Simulation summary

[LDA] ZnBi (Pbca, No. 61), under biaxial strain of +0.8% in the (001) plane: electronic DOS in a window of about ±0.4 eV centered on the Fermi energy = 0.138 states/eV per atom